Relaxed structures from a DFT study of atomic H adsorbed on Rh(111) precovered with 5.0 I per nm²

They can include metastable forms and reference structures, such as a clean host or a free molecule. Learned potentials proposed many of the starting structures, and made any amorphous part.

A slab (HI5Rh64), relaxed in rev-vdW-DF2 with the first 32 atoms held:
70
Lattice="10.7803 0 0 -5.3901 9.336 0 0 0 22.5" pbc="T T F"
Rh 0 1.556 6
Rh 2.695 1.556 6
Rh 5.39 1.556 6
Rh 8.085 1.556 6
Rh -1.347 3.89 6
Rh 1.347 3.89 6
Rh 4.043 3.89 6
Rh 6.738 3.89 6
Rh -2.695 6.224 6
Rh 0 6.224 6
Rh 2.695 6.224 6
Rh 5.39 6.224 6
Rh -4.043 8.558 6
Rh -1.348 8.558 6
Rh 1.348 8.558 6
Rh 4.043 8.558 6
Rh 1.347 0.778 8.2
Rh 4.043 0.778 8.2
Rh 6.738 0.778 8.2
Rh 9.433 0.778 8.2
Rh 0 3.112 8.2
Rh 2.695 3.112 8.2
Rh 5.39 3.112 8.2
Rh 8.085 3.112 8.2
Rh -1.347 5.446 8.2
Rh 1.347 5.446 8.2
Rh 4.043 5.446 8.2
Rh 6.738 5.446 8.2
Rh -2.695 7.78 8.2
Rh 0 7.78 8.2
Rh 2.695 7.78 8.2
Rh 5.39 7.78 8.2
Rh 2.688 0 10.366
Rh 5.385 0.003 10.351
Rh 8.087 0.001 10.379
Rh 10.775 0.003 10.358
Rh -1.344 2.345 10.383
Rh 1.348 2.334 10.393
Rh 4.039 2.34 10.366
Rh 6.735 2.329 10.372
Rh -0.008 4.66 10.383
Rh 2.689 4.671 10.358
Rh 5.392 4.665 10.379
Rh 8.078 4.672 10.375
Rh -4.039 7.002 10.379
Rh -1.344 7.008 10.372
Rh 1.348 7 10.38
Rh 4.035 7.006 10.384
Rh 8.064 1.539 12.543
Rh 2.673 1.569 12.532
Rh 5.4 1.565 12.534
Rh 5.415 6.21 12.507
Rh 0.004 6.251 12.543
Rh -1.351 8.545 12.534
Rh 1.329 8.569 12.531
Rh -0.003 1.575 12.565
Rh -1.335 3.882 12.562
Rh 1.329 3.883 12.565
Rh 4.052 3.907 12.56
Rh 6.71 3.903 12.567
Rh -2.72 6.241 12.567
Rh 2.692 6.221 12.592
Rh -4.053 8.542 12.56
Rh 4.043 8.562 12.592
H 2.64 7.811 13.527
I 4.035 0.784 14.718
I 0.036 0.008 14.759
I 7.597 2.763 14.822
I 2.706 4.633 14.759
I -1.29 6.047 14.823

A slab (HI5Rh64), relaxed in rev-vdW-DF2 with the first 32 atoms held:
70
Lattice="10.7803 0 0 -5.3901 9.336 0 0 0 22.5" pbc="T T F"
Rh 0 1.556 6
Rh 2.695 1.556 6
Rh 5.39 1.556 6
Rh 8.085 1.556 6
Rh -1.347 3.89 6
Rh 1.347 3.89 6
Rh 4.043 3.89 6
Rh 6.738 3.89 6
Rh -2.695 6.224 6
Rh 0 6.224 6
Rh 2.695 6.224 6
Rh 5.39 6.224 6
Rh -4.043 8.558 6
Rh -1.348 8.558 6
Rh 1.348 8.558 6
Rh 4.043 8.558 6
Rh 1.347 0.778 8.2
Rh 4.043 0.778 8.2
Rh 6.738 0.778 8.2
Rh 9.433 0.778 8.2
Rh 0 3.112 8.2
Rh 2.695 3.112 8.2
Rh 5.39 3.112 8.2
Rh 8.085 3.112 8.2
Rh -1.347 5.446 8.2
Rh 1.347 5.446 8.2
Rh 4.043 5.446 8.2
Rh 6.738 5.446 8.2
Rh -2.695 7.78 8.2
Rh 0 7.78 8.2
Rh 2.695 7.78 8.2
Rh 5.39 7.78 8.2
Rh 2.69 0.01 10.38
Rh 5.392 -0.001 10.357
Rh 8.077 0.001 10.378
Rh 10.769 0.004 10.382
Rh 1.339 2.332 10.371
Rh 4.041 2.337 10.367
Rh 6.731 2.34 10.388
Rh 9.425 2.334 10.362
Rh -2.692 4.667 10.369
Rh -0.004 4.667 10.386
Rh 2.687 4.677 10.377
Rh 5.384 4.667 10.379
Rh -1.359 7.005 10.372
Rh 1.349 7.009 10.361
Rh 4.047 7.001 10.374
Rh 6.733 7.003 10.359
Rh 2.67 1.534 12.546
Rh 8.068 1.558 12.54
Rh 4.059 3.894 12.543
Rh 6.725 3.868 12.544
Rh 2.688 6.234 12.547
Rh -2.674 6.255 12.538
Rh -0.016 6.26 12.528
Rh -4.042 8.571 12.518
Rh -0.001 1.526 12.562
Rh 5.39 1.568 12.554
Rh -1.359 3.883 12.607
Rh 1.342 3.916 12.582
Rh 5.38 6.237 12.555
Rh 4.062 8.547 12.558
Rh -1.387 8.553 12.557
Rh 1.324 8.563 12.561
H -0.017 4.782 13.515
I 5.278 0.012 14.743
I 2.724 3.117 14.736
I 6.861 5.425 14.723
I 9.395 2.159 14.769
I 3.349 7.373 14.86

A slab (HI5Rh64), relaxed in rev-vdW-DF2 with the first 32 atoms held:
70
Lattice="10.7803 0 0 -5.3901 9.336 0 0 0 22.5" pbc="T T F"
Rh 0 1.556 6
Rh 2.695 1.556 6
Rh 5.39 1.556 6
Rh 8.085 1.556 6
Rh -1.347 3.89 6
Rh 1.347 3.89 6
Rh 4.043 3.89 6
Rh 6.738 3.89 6
Rh -2.695 6.224 6
Rh 0 6.224 6
Rh 2.695 6.224 6
Rh 5.39 6.224 6
Rh -4.043 8.558 6
Rh -1.348 8.558 6
Rh 1.348 8.558 6
Rh 4.043 8.558 6
Rh 1.347 0.778 8.2
Rh 4.043 0.778 8.2
Rh 6.738 0.778 8.2
Rh 9.433 0.778 8.2
Rh 0 3.112 8.2
Rh 2.695 3.112 8.2
Rh 5.39 3.112 8.2
Rh 8.085 3.112 8.2
Rh -1.347 5.446 8.2
Rh 1.347 5.446 8.2
Rh 4.043 5.446 8.2
Rh 6.738 5.446 8.2
Rh -2.695 7.78 8.2
Rh 0 7.78 8.2
Rh 2.695 7.78 8.2
Rh 5.39 7.78 8.2
Rh -0.003 0.004 10.384
Rh 2.686 0 10.358
Rh 8.084 0.002 10.368
Rh 1.349 2.335 10.367
Rh 4.04 2.335 10.379
Rh 6.73 2.343 10.375
Rh 9.428 2.335 10.378
Rh -2.688 4.667 10.375
Rh -0.006 4.671 10.368
Rh 2.679 4.671 10.392
Rh 5.387 4.677 10.365
Rh -1.36 7.007 10.372
Rh 1.345 7.007 10.389
Rh 4.045 7.003 10.357
Rh 6.732 7.002 10.377
Rh -0.003 9.332 10.367
Rh -0.012 1.527 12.53
Rh 5.364 1.597 12.544
Rh 8.097 1.564 12.539
Rh 4.042 3.878 12.516
Rh -0.024 6.254 12.538
Rh 1.323 8.548 12.548
Rh -4.049 8.561 12.545
Rh 4.046 8.577 12.546
Rh 2.713 1.567 12.561
Rh -1.366 3.897 12.564
Rh 1.377 3.881 12.594
Rh 6.72 3.896 12.558
Rh -2.678 6.217 12.551
Rh 2.697 6.23 12.597
Rh 5.37 6.223 12.554
Rh -1.347 8.538 12.554
H 1.33 5.512 13.509
I 6.723 0.824 14.715
I -2.685 9.279 14.743
I 0.062 2.951 14.755
I 4.031 7.099 14.762
I 7.427 5.048 14.858

A slab (HI5Rh64), relaxed in rev-vdW-DF2 with the first 32 atoms held:
70
Lattice="10.7803 0 0 -5.3901 9.336 0 0 0 22.5" pbc="T T F"
Rh 0 1.556 6
Rh 2.695 1.556 6
Rh 5.39 1.556 6
Rh 8.085 1.556 6
Rh -1.347 3.89 6
Rh 1.347 3.89 6
Rh 4.043 3.89 6
Rh 6.738 3.89 6
Rh -2.695 6.224 6
Rh 0 6.224 6
Rh 2.695 6.224 6
Rh 5.39 6.224 6
Rh -4.043 8.558 6
Rh -1.348 8.558 6
Rh 1.348 8.558 6
Rh 4.043 8.558 6
Rh 1.347 0.778 8.2
Rh 4.043 0.778 8.2
Rh 6.738 0.778 8.2
Rh 9.433 0.778 8.2
Rh 0 3.112 8.2
Rh 2.695 3.112 8.2
Rh 5.39 3.112 8.2
Rh 8.085 3.112 8.2
Rh -1.347 5.446 8.2
Rh 1.347 5.446 8.2
Rh 4.043 5.446 8.2
Rh 6.738 5.446 8.2
Rh -2.695 7.78 8.2
Rh 0 7.78 8.2
Rh 2.695 7.78 8.2
Rh 5.39 7.78 8.2
Rh 0 0.006 10.351
Rh 5.387 0.008 10.358
Rh 8.078 0.004 10.39
Rh 1.348 2.338 10.374
Rh 4.034 2.336 10.39
Rh 6.733 2.339 10.382
Rh 9.434 2.33 10.372
Rh -0.012 4.671 10.378
Rh 2.693 4.67 10.368
Rh 5.39 4.667 10.361
Rh 8.076 4.664 10.364
Rh -1.345 7.004 10.38
Rh 1.349 7.008 10.376
Rh 4.029 7 10.389
Rh 6.729 7.009 10.375
Rh -2.693 9.333 10.366
Rh -0.018 1.559 12.543
Rh 2.706 1.575 12.544
Rh 5.377 1.567 12.547
Rh 1.344 3.869 12.534
Rh -2.698 6.238 12.507
Rh -4.038 8.514 12.542
Rh 4.066 8.566 12.534
Rh 8.099 1.556 12.555
Rh -1.364 3.9 12.555
Rh 4.032 3.881 12.555
Rh 6.72 3.911 12.569
Rh -0.058 6.219 12.551
Rh 2.7 6.228 12.586
Rh 5.399 6.252 12.559
Rh -1.352 8.538 12.559
Rh 1.343 8.588 12.594
H 2.767 7.844 13.521
I 1.375 0.697 14.716
I 1.222 5.347 14.736
I 5.36 0.046 14.764
I 5.273 4.773 14.752
I 8.692 2.758 14.861
